We ran r2SCAN on Ge on Ga's site next to Sn on Ga's site in β-Ga2O3 (C2/m) (remark: at or just beyond a band edge in HSE06) and found that its (0/+2) defect level above the top of the valence band is 3.41 eV.
When Zr at the Y position in SrY₂Si₃O₁₀ (P-1, triclinic) (crystallographic site 2i, (x, y, z) = (0.34, 0.24, 0.69)) is calculated with HSE06, the (0/+1) defect level above the top of the valence band is 5.45 eV, the (0/+1) defect level below the bottom of the conduction band is 1.37 eV, the (−1/0) defect level above the top of the valence band is 6.36 eV, the (−1/0) defect level below the bottom of the conduction band is 0.46 eV, the (−2/−1) defect level above the top of the valence band is 6.43 eV and the (−2/−1) defect level below the bottom of the conduction band is 0.39 eV.